Calculated properties

With r2SCAN+rVV10, we obtain for atomic F adsorbed on α-cristobalite SiO2(101) with 4.9 Si-CH3 per nm² (coverage 0.61 per nm²) (remark: not checked against measurements; at best metastable, as a reacted form is lower in r2SCAN+rVV10; a bond of the surface opens) an E_slab+ads − E_slab − E_ads,free of -0.82 eV and an adsorption energy per half F2 molecule consumed, free F2 as reference of 0.04 eV.